{"formula": "CdZn3Te4", "sg": "P3m1, no. 156", "case": "uniaxial strain ε = +1.5% along [0001]", "xc": "PBE+D4", "E_strain [meV/atom]": 1.628, "σ (uniaxial, tension positive) [GPa]": 1.167}
{"formula": "LaLuAl2O6", "sg": "P-3m1", "xc": "PBE", "volumetric mass density [g/cm3]": 6.141, "mean distance to the closest neighbouring atom [angstrom]": 1.952, "length of lattice vector a [angstrom]": 3.559, "c lattice constant [angstrom]": 11.43, "average nearest-neighbor distance at the 6-coordinate Lu site [angstrom]": 2.256}
{"formula": "rock-salt NaCl", "sg": "Fm-3m", "observed": "formation enthalpy = -411 kJ/mol (298 K, bomb calorimetry)", "xc": "PBE", "formation energy per atom [eV per atom]": -1.84}
{"formula": "WMoTe4", "case": "atomically thin sheet", "xc": "vdW-DF-cx", "harmonic mean of the directional hole effective masses [m_0]": 0.539}
{"formula": "Ru2CuAl6", "sg": "C2/m, no. 12", "xc": "PBE", "calculated E_gap [eV]": 0.00}
{"formula": "Er2Ti6Fe7In15", "sg": "C2, no. 5", "xc": "PBE", "formation energy per atom [eV per atom]": 0.03}
{"formula": "InGaN2", "sg": "Cm, no. 8", "case": "+1.6% axial strain along [100] at fixed cross-section", "xc": "GFN1-xTB (tight binding)", "E_strain [meV/atom]": 1.781, "σ (uniaxial, tension positive) [GPa]": 2.315}
{"formula": "La2CoHfO6", "sg": "P4/mmm, no. 123", "xc": "PBEsol", "remark": "doubtful", "total magnetic moment per atom [μ_B/atom]": 0.05}
{"formula": "Li4AgCl5", "sg": "R-3m, no. 166", "xc": "PBE", "volume per atom [Å^3/atom]": 18.1}
{"formula": "Ca2CuFeO4", "sg": "P4/mmm, no. 123", "case": "(001) biaxial strain, ε = +1.2%", "xc": "RPBE", "total magnetic moment per atom [μ_B/atom]": 0.43}
{"formula": "calcite-type TiBO3", "sg": "R-3c, no. 167", "xc": "PBE", "total magnetic moment per atom [μ_B/atom]": 0.20}
{"formula": "MgZnO2", "sg": "P4/mmm, no. 123", "case": "(001) biaxial strain, ε = +1.5%", "xc": "LDA", "E_strain [meV/atom]": 3.805, "direction-averaged in-plane stress σ_ip (positive for tension) [GPa]": 4.187}